Formula, Space group, Theory, Elastic constant (C11) [GPa], Elastic constant (C12) [GPa], Elastic constant (C13) [GPa], Elastic constant (C33) [GPa], Elastic constant (C44) [GPa]
KFe(HPO3)2, P63mc, r2SCAN+U, 179, 61.2, 22.8, 47.0, 14.7